[DFT-r2SCAN] amorphous InGaZnO4, O atom (bonded to 1 In, 1 Ga and 1 Zn; 3.92 Å from the defect) at interstitial H (charge -1; as H on metal; nearest metals Zn at 1.7 Å, Zn at 1.7 Å, Zn at 2.6 Å, Zn at 2.8 Å and Zn at 3.3 Å) (remark: not checked against measurements; a learned potential made the glass; usually not the lowest form at this charge; includes a lasting rearrangement of the glass; without the cell's charged background, about 0.2 eV higher per unit of positive charge; with the core hole its sign may differ): initial-state chemical shift of the O 1s binding energy from its mean in the defect-free film = 0.10 eV, initial-state ΔBE(O 1s) vs. the same atom without the defect = 0.21 eV